Computed values

RaSr2F6 (100) in No. 139 (6.3 Å thick film) was studied in HSE06, where its electron affinity (EA) equals 0.78 eV.

Within r2SCAN, a Pb_Sc center in a sheet of scandium sesquiselenide (1-in-14 replacement) (remark: doubtful) is found to have an electron affinity (EA) of 6.18 eV.

A free-standing 2D crystal of ZrSnS4 in No. 26 (thickness of 2 layers) was studied in HLE17, where its electron affinity (EA) equals 7.52 eV.

Within PBEsol, the (100) surface of Ga3Al2P5 in C2 (17.2 Å film) is found to have an electron affinity (EA) of 3.92 eV.

CdCo2F6 (10-10) in No. 162 (13.4 Å thick film) was studied in PBEsol, where its electron affinity (EA) equals 4.96 eV.

Within TASK, ordered Mg0.5Hg0.5Se (110) in No. 122 (6.4 Å thick film) is found to have an electron affinity (EA) of 3.35 eV.

Within AM05, a sheet of HfTeSe4 is found to have an electron affinity (EA) of 4.60 eV.

A Cd_Cu center in a sheet of CuC4N2H4Cl2 (1-in-4 replacement) was studied in PBEsol (remark: doubtful: the cells may be in different spin or electronic states, so their differences needn't come from the stated change), where its electron affinity (EA) equals 4.99 eV.